Compound; Symmetry; Case; Theory; Remark; Result
isolated Ti(ads) at step B (triangular microfacet) of Co(0001); -; -; transition-state theory on r2SCAN+rVV10 with RPBE's prefactor; "this method missed its lab check on barriers; the search for paths was incomplete"; ledge-diffusion hop rate per path along the step bottom at 25 °C 6.7e+10 s⁻¹
cubic Ru-Ti compound RuTi; Pm-3m, no. 221; Rh diffusing by the vacancy mechanism, Rh_Ti + V_Ti start, lowest-energy pair with Rh on the Ru site, rich limits from the elemental phases or spontaneous vacancy formation, competing phases ignored; optB86b-vdW on r2SCAN geometries; "the same calculation in r2SCAN missed its lab check; an upper bound; diffusion in real samples may be far faster"; "diffusion activation energy at the equilibrium vacancy concentration under Ru-rich conditions 4.50 eV; diffusion activation energy at the equilibrium vacancy concentration under Ti-rich conditions 6.03 eV"